Calculated properties

Au (Fm-3m), Nb on Au's site at the coherent twin boundary on (111)
functional: RPBE on r2SCAN geometries
remark: not checked against measurements
E_seg at the site nearest the fault plane, negative for binding: 0.069 eV
segregation energy at the lowest-energy site near the fault (negative = bound): 0.020 eV

bare (001) face of TiSi2 in the C54 structure (Strukturbericht notation), reaction SiMe3(NMe2) → SiMe3* + NMe2* (with further changes of bonds; SiMe3(NMe2) = (dimethylamino)trimethylsilane), A = 1.57 nm² per cell
functional: RPBE//r2SCAN+rVV10
remark: not checked against measurements; other bonds change too; the slab has a lower form
energy change from isolated reactants to adsorbed products, surface annealed: 0.27 eV

amorphous Si3N4 film surface with NH2 and NH site densities of 4.3 and 4.3 nm⁻², respectively, reaction [C5HF6O2]* + MoCl5 → Cl* + [C5HF6O2]MoCl4 at a full inhibitor layer of hexafluoroacetylacetone (enol) (bound by Hhfac + NH2* → C5HO2F6* + NH3; 1.7 per nm²), less one molecule per cell,, 1.16 nm² surface unit cell, gas-phase pressure of 10 Pa
functional: transition-state theory on r2SCAN+rVV10
remark: not checked against measurements; a higher saddle may lie on the way; its edge-sharing tetrahedra may be unusually reactive; one patch of a glass that a learned potential made; other bonds change too; the slab has a lower form; with estimated vibrations
log10 of the net rate per site in s⁻¹ at 250 °C, ignoring competing reactions: -8.2
log10 of the net rate per site in s⁻¹ at 400 °C, ignoring competing reactions: -6.6
log10 of the net rate per site in s⁻¹ at 550 °C, ignoring competing reactions: -5.5

amorphous Al2O3 on an amorphous InGaZnO4 substrate, O atom (bonded to 1 H at 0.98 Å, 1 Ga at 1.91 Å and 1 Zn at 1.92 Å; bonded to the added H; 1.7 Å into the amorphous InGaZnO4 from the interface) at an O vacancy with added 2 H (charge +4; 1.8 Å into the amorphous InGaZnO4 from the interface) in a stack
functional: PBEsol ΔSCF on HSE06 geometries
remark: atoms' shifts narrowly missed their lab check; one small model of the interface; includes a wider rearrangement of the stack; atoms move off their sites; the passivant doesn't stay bonded at the defect; the defect has rebonded away from its first site
O 1s core-electron binding energy shift (ΔCEBE), zeroed at the interior average of the amorphous InGaZnO4 film without the defect: 2.51 eV
O 1s core-level shift in the initial-state approximation, relative to the average for atoms inside the amorphous InGaZnO4 in the absence of the defect: 1.64 eV
final-state contribution to the O 1s core-level shift relative to the mean line inside defect-free amorphous InGaZnO4: 0.87 eV

aqueous-phase scission of the silicon–nitrogen bond in Si(NH2)3-N(CH3)SiH3 (a molecular model for SiCN) by the HF2⁻ ion, plus 3 explicit H2O, etchant conc. 1 M, proceeding associatively
functional: r2SCAN-D4/SMD//B3LYP-D4
remark: this method missed its lab check; the change with temperature is unreliable; probably overstates the barrier, as another protonated group would leave first; ωB97M-V's Si-N barriers are far below those from measured etch rates
log10 of the Eyring rate constant per bond (s⁻¹) at 80 °C and 1 M etchant: 4.3

aqueous conversion of [Sn(H3SiO4)(H2O)4]⁺ (roughly square pyramidal, singlet, ligand bound by 1 O, protonated at O ×3) to [Sn(H3SiO4)(H2O)2]⁺ (trigonal pyramidal, singlet, ligand bound by 1 O, protonated at O ×3), balanced by liquid water; ligand, in any protonation state: silicate
functional: LC-ωPBE-D3(BJ)/SMD//B3LYP-D4 with no outer waters
remark: not checked against measurements
ΔG⦵ at 25 °C: -15.3 kJ mol⁻¹

bare Ru(0001), surface Ru atom (bonded to 9 Ru, and to Hf of the adsorbate; level with the adsorbate-free surface's top heavy atom) beside the adsorbed product of the step Hf(NMe2)4 → Hf(NMe2)3* + NMe2*, coverage 0.99 per nm²
functional: RPBE ΔSCF on r2SCAN+rVV10 geometries
remark: its lab check passed, but had no case like this; the product may have lower forms
Fermi-referenced Ru 3d5/2 XPS binding energy calibrated to a single measured peak: 279.55 eV
Ru 3d5/2 binding energy shift relative to the substrate peak: -0.45 eV

bare Mo(110), reaction [C4H9S]* + InMe3 → Me* + [C4H9S]InMe2 (InMe3 = trimethylindium) at a full inhibitor layer of butanethiol (bound by BuSH → C4H9S* + ½ H2; 5.9 per nm²), 1.54 nm² cell
functional: optB88-vdW//r2SCAN+rVV10
remark: not checked against measurements; from a constrained structure, not a true saddle; the top may be a constrained point on the way into the layer
apparent activation energy relative to the separated reactants: 2.68 eV

short-circuited Al/BaTiO3/Al heterostructure (tetragonal P4mm film, all layers (001)-oriented), 17 cation planes thick, ending in BaO, fcc Al strained to fit the film, abrupt single-domain model
functional: RPBE on r2SCAN+rVV10 geometries
remark: the same calculation in HSE06 missed its lab check; an electrode reconstructed; sensitive to spin; carriers spilled into the film in r2SCAN+rVV10, so barriers and fields reflect a pinned band edge, not the interface; rough, as the potential in the film isn't linear
electron Schottky barrier height with polarization pointing away from the interface: -0.39 eV
electron barrier Φ_e at the interface with positive bound polarization charge: -0.41 eV
hole barrier Φ_h at the interface with negative bound polarization charge: 2.25 eV
Φ_p (P pointing toward the interface): 2.27 eV

V_O defect in amorphous In-Ga-Zn oxide, In/Ga/Zn = 4/1/1, E_F at the CBM, referenced to ½O2
functional: HISS
remark: a learned potential made the glass; not checked against measurements
std. dev. over samples of E_f at the most stable site, charge +2: 0.50 eV
std. dev. over samples of E_f at the most stable site, charge 0: 0.17 eV

amorphous InGaZnO4, Zn atom (bonded to 4 O; 2.78 Å from the defect) at an O vacancy holding two H (charge +2; as one H on metal and a hydroxyl; the missing O was bonded to 1 In, 1 Ga and 1 Zn; nearest metals Zn at 1.9 Å, Ga at 2.0 Å, In at 2.5 Å, Ga at 2.7 Å and Ga at 3.1 Å)
functional: HSE06 on r2SCAN geometries
remark: such values missed their lab check; a learned potential made the glass
⁶⁷Zn quadrupole coupling C_Q (eQV_zz/h): -20.1 MHz

reaction RhF* + H* → Rh* + HF* on Si-terminated MnP-type RhSi(011) (axes b < a < c)
functional: optB88-vdW//rev-vdW-DF2
remark: this method puts whole depositions too far uphill; a bond is so stretched that an adsorbate may be little more than its pieces
Δ_rE for separately adsorbed species: 0.85 eV

brookite TiO2 with 1 Al for Ti and 1 P for Ti in 8 formula units, lowest arrangement found, stress-free
functional: PBEsol
remark: the same calculation in r2SCAN+rVV10 missed its lab check; the brookite cell is partly reconstructed; these methods wrongly put other TiO2 phases below rutile; the brookite cell's phonons weren't tested
total energy with respect to the rutile phase: -63.7 meV per formula unit

alpha-Al2O3, antimony substitutional on aluminum, neutral charge state, isotropic average
functional: r2SCAN + T-matrix and Boltzmann transport
remark: this method missed its lab check; may not be converged in the phonon mesh
lattice thermal conductivity κ_L (300 K, 1e17 defects/cm³): 39.5 W m-1 K-1
lattice thermal conductivity at room temperature for a defect concentration of 1 × 10¹⁸ cm⁻³: 39.2 W m-1 K-1
k_L (300 K, defect conc. 1e19 cm⁻³): 36.7 W m-1 K-1
300 K lattice thermal conductivity at a defect density of 1E20 cm-3: 26.7 W m-1 K-1
κ_lat(300 K) at a defect concentration of 1×10²¹ cm⁻³: 12.1 W m-1 K-1

the reaction cyclo[C(CCH)CCHCHCH]* → cyclo[C(CC)CCHCHCH]* + H* on Al/Ir-terminated IrAl(110)
functional: harmonic transition-state theory on optB88-vdW//rev-vdW-DF2
remark: the same calculation in rev-vdW-DF2 missed its lab check on barriers
log10(k_1/s⁻¹), forward step, T = 200 °C: -0.6
log10(k_1/s⁻¹), forward step, T = 300 °C: 1.9
log10(k_1/s⁻¹), forward step, T = 400 °C: 3.6
log₁₀(k_−1/s⁻¹), reverse step, per site with θ = 1 for each reacting adsorbate, T = 300 °C: 3.6

TaP (I41md, #109), unsupported 1.09-nm-thick nanosheet with (112) faces, made, thickness: 10 atomic layers, surfaces: nonequivalent, top termination: Ta, temperature: 300 K, current direction: [1-10]
functional: r2SCAN
remark: not checked against measurements; magnetic here, unlike the bulk, perhaps spuriously; functionals differ widely on its moments
ballistic conductance divided by width (G_b/W): 2.23 G₀/nm
area-specific ballistic conductance G_bal/A: 0.159 ×10¹⁵ S/m²
ballistic G/A as a fraction of the bulk value: 2.95
conductivity ratio σ/σ_bulk assuming equal, constant relaxation times: 0.805
G↑/(G↑ + G↓) in the ballistic limit (↑ = majority spin): 47 %